Calculations on Hf(NO3)4 adsorbed on bare Cu(111) (0.88 nm² cell) with optB88-vdW//r2SCAN+rVV10 (remark: not checked against measurements; the adsorbed molecule has a nearly broken bond) yield an E_ads of the molecule (negative = bound) of -1.02 eV.

With optB88-vdW//r2SCAN+rVV10, we obtain for tricarbonyl(2,3-dimethylbutadiene)ruthenium adsorbed on a full inhibitor layer of acetylacetone (enol) (bound by Hacac + NH2* → C5H7O2* + NH3; 3.4 per nm²) on amorphous Si3N4 film surface with NH2 and NH site densities of 4.3 and 4.3 nm⁻², respectively (1.16 nm² periodic slab model) (remark: not checked against measurements; one patch of a glass that a learned potential made; the slab has a lower form) an E_ads of the molecule (negative = bound) of -0.77 eV.